Simulation summary

crystal & symmetry & system & functional & specific surface energy [J m-2] \\
\hline
F2 Ni1 S6 & C2/m, no. 12 & (010) surface, terminated by F over 2 S & r2SCAN+rVV10 & 0.22 \\
TaNb2Mo3 & P4/mmm & (100) surface, ending in half a plane of Mo over TaNb2 & r2SCAN & 3.26 \\
Cu2 In1 Tm2 & P4/mbm, no. 127 & (100) surface, terminated by Tm over Cu & r2SCAN & 1.47 \\
B4 Y1 & P4/mbm, no. 127 & (221) surface, terminated by a half layer of B over Y & r2SCAN & 2.06 \\
Ba4 Hf1 O12 Ru3 & R-3m, no. 166 & (01-12) surface, terminated by BaO over BaO$_{2}$ & r2SCAN & 1.02 \\
N-Nb2O5 & C2/m & (20-1) surface, ending in O (out of NbO) over Nb (out of NbO2), 2 O (out of NbO2), Nb (out of NbO) and 2 O & r2SCAN & 0.75 \\
ordered Ba$_{0.5}$Sr$_{0.5}$Mg & Fm-3m, no. 225 & (110) surface, terminated by BaSrMg$_{2}$ over BaSrMg$_{2}$ & r2SCAN & 0.48 \\
O5 Sr2 W1 & Pnma, no. 62 & (100) surface, terminated by a half layer of O over Sr & r2SCAN & 0.77 \\
Bi2 Se1 & P-3m1, no. 164 & (01-11) surface, terminated by Se over Bi & r2SCAN+rVV10 & 0.52 \\
C10H15CaNO9P2 & #2 & (010) face, H-terminated, with O, 3 H, H2O2, H, C2H and CaC4HO4 beneath & r2SCAN+rVV10 & 0.29 \\
As1 Hf2 Se2 & R-3m, no. 166 & (0001) surface, terminated by Se over Hf & r2SCAN+rVV10 & 0.18 \\
Pd1 Sc1 Si1 & Pnma, no. 62 & (001) surface, terminated by Sc over Si & r2SCAN & 1.88 \\